Task: estimate the r2SCAN meta-GGA result for C diffusion along the coincidence interface of Rh(111) with TiN(001) (16:11 lattice match, 4.3° rotation, strains of 2.4% and -0.8% in TiN) (remark: this method missed its lab check; an idealized interface).
Answer: relative energy of substitutional C, referenced to the most stable C state there 1.16 eV and energy of interstitial C above the most favourable C configuration there 0.00 eV